Within r2SCAN, ordered Hg0.6Cd0.4Se [R3m] is found to have a ρ of 6.928 g/cm3, a mean NN distance of 2.667 Å, a cell length a of 4.362 Å, a length of lattice vector c of 53.31 Å and an average Cd-site bond length (4 nearest neighbors) of 2.661 Å.
InRh2Cd [Fm-3m] was studied in PBEsol, where its electronic DOS in a window of about ±0.4 eV centered on the Fermi energy equals 0.398 states/eV per atom and its frequency of the highest optical mode at Γ in the computed cell equals 194.2 cm⁻¹.
TaWRu4Ir2 [C2/m] was studied in PBEsol, where its formation enthalpy equals -0.3 eV/atom.
Within HSE06, ScRhNiCd [F-43m] (remark: without LO-TO splitting) is found to have a highest phonon wavenumber at q = 0 (without LO–TO splitting) of 222 cm⁻¹.
Within vdW-DF3-opt2, Ni2Ti [Cmcm] (uniaxially strained by -1% along [010]) (remark: doubtful: the average over energy may be far from the value at the Fermi level itself, and can even change the other way) is found to have an electronic DOS in a window of about ±0.2 eV centered on the Fermi energy of 0.892 states/eV per atom.
Within SOGGA11, ordered Cd0.5Hg0.5Se [P3m1] is found to have a formation enthalpy of -0.4 eV/atom.
Within r2SCAN, MoNbSi [Ima2] is found to have an electronic DOS in a window of about ±0.2 eV centered on the Fermi energy of 0.765 states/eV per atom, an isotropically averaged Drude plasma energy of 4.146 eV and a mean ρ0 × λ over crystal directions of 11.07 10⁻¹⁶ Ω m².
ordered Cd0.25Zn0.75S0.625Se0.375 [P3m1] was studied in r2SCAN, where its formation enthalpy equals -0.9 eV/atom.